Simulation summary

Formula & Space group & Case & Functional & Specific surface energy [J/m2] \\
\hline
Hf$_4$ZrMnSb$_2$ & #140 & (100)-oriented surface & r2SCAN & 1.27 \\